formula; case; theory; remark; result
a-La2O3/a-HfO2 interface with a nearby oxygen vacancy; 1.3 Å into the amorphous HfO2 from interface 1, total charge +1, reaction: H in the O vacancy → the vacancy + H on a nearby anion; HSE06; "one path at one site in one model; not checked against measurements"; E_a (forward) 2.53 eV
an O vacancy near the interface of SiO2 on Si(001) (model 3); 0.9 Å into the Si from interface 1, total charge 0, reaction: Si-Si + H2O → Si-OH + H-Si; r2SCAN; "one path at one site in one model; the bonds that change differ from those named; the reactants have a lower arrangement; not checked against measurements"; "E_a (forward) 0.34 eV; reaction energy, ΔE -1.12 eV"
ordinary O atom close to the interface between HfO2 and the underlying Si(001); 0.1 Å into the amorphous HfO2 from interface 2, the lower (001) face of Si against HfO2, total charge +1, reaction: H in a bond of the channel → H on the interface's O; HISS; "one path at one site in one model; an end point may not be fully relaxed; more than one step, with one saddle converged; not checked against measurements"; E_a (forward) 1.61 eV
interfacial Ge dangling bond (Si₂Ge back-bonds) at SiO2 on unstrained Si0.5Ge0.5(001); 1.4 Å into the Si0.5Ge0.5 from interface 1, total charge 0, reaction: Ge• + H2O → Ge-OH + H; HISS; "one path at one site in one model; the released atom ends up bonded, not free; not checked against measurements"; "E_a (forward) 1.80 eV; reverse energy barrier 1.00 eV; reaction energy, ΔE 0.80 eV"
a Si dangling bond (backed by two N and one O) near the interface of SiO2 on Si3N4; 0.7 Å into the amorphous Si3N4 from interface 2, total charge +1, reaction: Si-H → bare Si + H on a nearby anion; r2SCAN; "one path at one site in one model; the reactants have a lower arrangement; not checked against measurements"; "E_a (forward) 1.74 eV; reaction energy, ΔE -0.64 eV"
near-interface V_O, SiO2 on Si-strained Si0.75Ge0.25(110); 0.1 Å into the Si0.75Ge0.25 from interface 1, total charge 0, reaction: Si-Si + H2O → Si-OH + H-Si; HISS; "one path at one site in one model; an end point may not be fully relaxed; not checked against measurements"; "E_a (forward) 1.64 eV; reverse energy barrier 2.27 eV; reaction energy, ΔE -0.63 eV"
normally bonded Ge-Ge pair close to the interface in GeO2-on-Ge(001) model 2; 0.0 Å into the Ge from interface 1, total charge 0, reaction: Ge-Ge + H2O → Ge-OH + H-Ge; HSE06; "one path at one site in one model; the bonds that change differ from those named; not checked against measurements"; "E_a (forward) 1.85 eV; reverse energy barrier 1.08 eV; reaction energy, ΔE 0.78 eV"
2Al+1Ga-backed N dangling-bond trap near Si3N4 on polar-face Al0.25Ga0.75N; 0.8 Å into the Al0.25Ga0.75N from interface 2, the N face, (000-1), of Al0.25Ga0.75N against Si3N4, total charge 0, reaction: N-H → bare N + H on a nearby anion; r2SCAN; "one path at one site in one model; not checked against measurements"; "E_a (forward) 0.81 eV; reverse energy barrier 0.75 eV; reaction energy, ΔE 0.06 eV"
As_2O≡Ga• defect near the interface of Al2O3 on cation-ended In0.5Ga0.5As(001); 0.5 Å into the In0.5Ga0.5As from interface 2, the lower cation-terminated (001) face of In0.5Ga0.5As against Al2O3, total charge 0, reaction: Ga-Cl + H2O → Ga-OH + HCl; HISS; "one path at one site in one model; not checked against measurements"; "E_a (forward) 1.68 eV; reverse energy barrier 0.10 eV; reaction energy, ΔE 1.58 eV"
Si DB backed by three Si atoms near the Si(001)/HfSiO4 interface; 0.6 Å into the Si from interface 1, the upper (001) face of Si against HfSiO4, total charge 0, reaction: Si• + H2S → Si-SH + H; RPBE; "one path at one site in one model; a route with other bond changes is lower; the released atom ends up bonded, not free; an end point may not be fully relaxed; more than one step, with one saddle converged; the path dips below its start; not checked against measurements"; E_a (forward) 0.45 eV
O vacancy near the o-Hf0.5Zr0.5O2(100)/a-SiO2 interface; 5.9 Å into the orthorhombic Hf0.5Zr0.5O2 from interface 1, total charge +2, reaction: H in the O vacancy + H on a nearby anion → the vacancy + H2; r2SCAN; "one path at one site in one model; the reactants have a lower arrangement; not checked against measurements"; "E_a (forward) 0.86 eV; reaction energy, ΔE 0.73 eV"
an O vacancy near the interface of Al2SiO5 on GaN(0001); 2.4 Å into the amorphous Al2SiO5 from interface 1, the Ga face, (0001), of GaN against Al2SiO5, total charge 0, reaction: Si-Si + H2 → Si-H + H-Si; r²SCAN+rVV10; "one path at one site in one model; the reactants have a lower arrangement; not checked against measurements"; "E_a (forward) 0.51 eV; reaction energy, ΔE -1.96 eV"
oxygen monovacancy in the near-interface region of nitrogen-incorporated SiO2 on the 4H-SiC polar faces; 5.6 Å into the amorphous SiO2 from interface 1, the Si face, (0001), of 4H-SiC against nitrided SiO2, total charge 0, reaction: Si-Si + HF → Si-F + H-Si; HSE06; "one path at one site in one model; an end point may not be fully relaxed; may include a change elsewhere in the stack; more than one step, with one saddle converged; not checked against measurements"; "E_a (forward) 1.55 eV; reverse energy barrier 4.12 eV"
an O vacancy near the interface of amorphous HfO2 on amorphous SiO2 (model 2); 1.0 Å into the amorphous HfO2 from interface 1, total charge +2, reaction: H in the O vacancy + H on a nearby anion → the vacancy + H2; r2SCAN; "one path at one site in one model; the reactants have a lower arrangement; not checked against measurements"; "E_a (forward) 0.63 eV; reaction energy, ΔE 0.51 eV"
Si dangling bond with one Ge, one O and one Si neighbour near the interface of HfO2/SiO2 on (001)-oriented Si0.5Ge0.5 strained to Si; 0.4 Å into the Si0.5Ge0.5 from interface 4, the lower (001) face of Si0.5Ge0.5 against SiO2, total charge -1, reaction: Si-H + H in a bond of the channel → bare Si + H2; HISS; "one path at one site in one model; the bonds that change differ from those named; the same calculation in HSE06 missed its lab check"; "E_a (forward) 1.76 eV; reverse energy barrier 0.73 eV; reaction energy, ΔE 1.03 eV"
a-ZrO2/a-Al2O3 interface with a nearby oxygen vacancy; 5.2 Å into the amorphous Al2O3 from interface 1, total charge 0, reaction: the O vacancy + H2 → 2 H on its cations; RPBE; "one path at one site in one model; not checked against measurements"; "E_a (forward) 0.61 eV; reverse energy barrier 1.75 eV; reaction energy, ΔE -1.15 eV"
a-Al2O3/a-SiO2 interface with a nearby oxygen vacancy; 2.6 Å into the amorphous Al2O3 from interface 1, total charge 0, reaction: the O vacancy + H2 → 2 H on its cations; r2SCAN; "one path at one site in one model; not checked against measurements"; "E_a (forward) 0.20 eV; reverse energy barrier 2.34 eV; reaction energy, ΔE -2.14 eV"
dangling bond of N3≡Ga• type near the SiO2 interface with both polar faces of Al0.25Ga0.75N; 0.6 Å into the Al0.25Ga0.75N from interface 1, the metal face, (0001), of Al0.25Ga0.75N against SiO2, total charge 0, reaction: among the atoms of Ga-H + HF, a step that breaks Ga-H and O-H and forms Al-F, Ga-O, Ga-O and H-H; r²SCAN+rVV10; "one path at one site in one model; a more direct path may be much lower; may include a change elsewhere in the stack; more than one step, with one saddle converged; not checked against measurements"; "E_a (forward) 0.82 eV; reverse energy barrier 0.34 eV"
an O vacancy near the interface of amorphous SiO2 on β-Ga2O3(-201); 2.9 Å into the β-Ga2O3 from interface 1, total charge 0, reaction: the O vacancy + H2 → 2 H on its cations; r²SCAN+rVV10; "one path at one site in one model; not checked against measurements"; "E_a (forward) 0.38 eV; reverse energy barrier 1.40 eV; reaction energy, ΔE -1.02 eV"
a regular Si-O bond near the interface of Si4O5N2 on Si(001); 1.4 Å into the amorphous Si4O5N2 from interface 1, total charge 0, reaction: among the atoms of Si-O + H2, a step that breaks H-H and forms Si-H and O-H; HISS; "one path at one site in one model; a more direct path may be much lower; not checked against measurements"; E_a (forward) 2.88 eV
germanium dangling bond with two Ge neighbors and one O neighbor, near the interface between Ge(001) and Al2O3; 0.3 Å into the Ge from interface 2, the lower (001) face of Ge against Al2O3, total charge 0, reaction: Ge-H → bare Ge + H on a nearby anion; HISS; "one path at one site in one model; not checked against measurements"; E_a (forward) 0.56 eV
single O vacancy near where noncrystalline Al2O3 meets the (11-20) face of ZnO; 2.3 Å into the ZnO from interface 1, total charge +2, reaction: H in the O vacancy + H on a nearby anion → the vacancy + H2; HSE06; "one path at one site in one model; the H2 is bound to the site; a doubtful saddle; no saddle lies above both ends; not checked against measurements"; E_a (forward) 1.22 eV